Computed values

bixbyite In2O3, Mg_{In}-F_{O} pair, charge +1, spin 1/2, on the In site with 6 O at a mean 2.18 Å, about C1 symmetry, nucleus: In with 6 O at 2.14 to 2.19 Å, 2.19 Å from the atom with the most spin
functional: DFT-HSE06
remark: the isotropic part lacks core polarization
smallest-magnitude principal value of the ¹¹⁵In hyperfine tensor: -122 MHz
indium-115 hyperfine tensor eigenvalue with the second-largest absolute value: -124 MHz
¹¹⁵In HFC tensor principal value of greatest magnitude: -133 MHz